Crystal & Space group & System & Functional & Remark & Result \\
\hline
MgPb$_{4}$SSe$_{4}$ & I4/m, tetragonal & -1% (001) biaxial strain & r²SCAN & - & direction-averaged hole mass m$_{h}$ (harmonic mean) 0.220 m0 \\
TiTaPt$_{2}$AlCu$_{3}$ & Pmm2, orthorhombic & - & EAM (force field) & doubtful: it relaxed to a cell whose proportions differ from the given one's by over 8% & B$_{0}$ 152 GPa \\